According to Stillinger-Weber (force field), a (11-20)-oriented ordered Cd0.5Hg0.5Te surface [R3m] (9.4 Å thick) has an E_surf of 0.5 J m-2.
At the SevenNet-l3i5+D3(BJ) (machine-learned potential) level, a (10-11)-oriented CaAl2Si2-type As2BaCd2 surface [P-3m1] (13.9 Å thick) shows an E_surf of 0.8 J m-2.
At the PBE+D3(BJ) level, a (110)-oriented chalcopyrite copper aluminium ditelluride surface (8.5 Å thick) (remark: doubtful: it includes the strain energy of another functional's geometry) shows an E_surf of 0.6 J m-2.
At the DFT (PBE) level, a (110)-oriented thortveitite-type magnesium diarsenate surface (15.5 Å thick) shows an E_surf of 0.4 J m-2.
According to MACE-MPA-0 (machine-learned potential), a (001)-oriented strontium zirconium trioxide surface [Pnma] (11.5 Å thick) has an E_surf of 1.0 J m-2.
At the DFT (PBEsol) level, a (001)-oriented GaO3Y surface [C2/m] (18.1 Å thick) shows an E_surf of 1.6 J m-2.
At the PET-OMAD-S (machine-learned potential) level, a (11-20)-oriented ordered Cd0.2Zn0.8S0.8Se0.2 surface [R3m] (3.9 Å thick) shows an E_surf of 0.3 J m-2.
At the DFT (PBE) level, a (110)-oriented AgIn2Sn surface [P4/mmm] (4.7 Å thick) shows an E_surf of 0.4 J m-2.
At the DFT (PBE) level, the (010) surface of C54 TiSi2 [Fddd] (6.1 Å film) (remark: doubtful: it includes the strain energy of another functional's geometry) shows an E_surf of 1.9 J m-2.
According to PET-OMat-S (machine-learned potential), the (110) surface of PbTe [Fm-3m] (18.1 Å film) has an E_surf of 0.2 J m-2.
At the DFT (PBEsol) level, a (001)-oriented beta-disilver telluride surface (3.8 Å thick) shows an E_surf of 0.5 J m-2.
According to DFT (PBEsol), a (110)-oriented ordered Cs0.25K0.75 surface [P4/mmm] (7.6 Å thick) has an E_surf of 0.1 J m-2.